DFT results

Compound; Symmetry; Case; Method; Remark; Result
InGaZnO₄ (amorphous, low density, 5.24 g/cm³); -; "Zn atom (bonded to 4 O; 3.39 Å from the defect) at interstitial H (charge -1; as H on metal; nearest metals Ga at 1.6 Å, Ga at 1.8 Å, Ga at 2.6 Å, Zn at 2.7 Å and Zn at 3.4 Å)"; DFT (r2SCAN); "such values missed their lab check; a learned potential made the glass; usually not the lowest form at this charge"; "electric quadrupole interaction constant C_Q(⁶⁷Zn) -9.0 MHz; asymmetry ηQ of the quadrupole coupling tensor 0.39"
gaseous Hf(O)H2; -; name: dihydridooxohafnium; B2GP-PLYP-D3(BJ)//ωB97X-D3(BJ); not checked against measurements; "ionisation energy (vertical) 10.23 eV; adiabatic ionization energy (AIE) including structural rearrangement of the cation 7.45 eV; vertical electron affinity EA_v 1.34 eV; EA_ad 1.41 eV; VDE (anion) 1.49 eV"
4H-SiC; P63mc; interstitial F next to interstitial F, 4H polytype, charge -1, spin 1/2, about Cs symmetry, nucleus: Si with 4 C at 1.81 to 1.90 Å, 1.81 Å from the atom with the most spin, mean of 2 alike; DD-PBE0 on HSE06 geometries; "this charge is never the stable one; the isotropic part lacks core polarization"; "isotropic part of the ²⁹Si hyperfine tensor 21.8 MHz; ²⁹Si dipolar hyperfine coupling T (A∥ = a_iso + 2T) 0.65 MHz"
interstitial O₂ in amorphous In-Zn-O (In:Zn = 1:5); -; -; DD-PBE0; "a learned potential made the glass; not checked against measurements, and a related check on crystals missed; the sites that gave a value needn't be typical"; standard deviation over sites beside voids of the effective correlation energy U 0.76 eV